Simulation summary

At the DFT-PBEsol level, the (110) surface of L10 FeNi [P4/mmm] (7.0 Å film) shows a N(E) within ~0.2 eV of E_F of 1.038 states/eV per atom, a spin polarization near the Fermi level of -71.64 % and a largest local magnetic moment (spin contribution) of 2.891 Bohr magnetons.